First-principles data

Ir3Sc2Zr2 [R-3m, No. 166] was studied in r2SCAN meta-GGA, where its plasma energy ħω_p equals 4.13 eV, its Fermi-surface rms average of v_F equals 5.91 ×10⁵ m/s, its ρλ equals 17.7 ×10⁻¹⁶ Ω m², its lowest plasma frequency ω_p equals 3.15 eV, its highest plasma frequency ω_p in any direction equals 4.55 eV and its ρλ along the most favorable axis equals 14.7 ×10⁻¹⁶ Ω m².

La4Te2S3 [Cmce] was studied in r2SCAN+rVV10, where its plasma energy ħω_p equals 1.01 eV, its Fermi-surface rms average of v_F equals 2.25 ×10⁵ m/s, its ρλ equals 116 ×10⁻¹⁶ Ω m², its lowest plasma frequency ω_p equals 0.72 eV, its highest plasma frequency ω_p in any direction equals 1.13 eV and its ρλ along the most favorable axis equals 90.6 ×10⁻¹⁶ Ω m².